Calculated properties

Calculations on In2Ga2BAs5 in Cm (+2% uniaxial strain along [100], other dimensions held) with HSE06 yield a calculated band gap of 0.72 eV.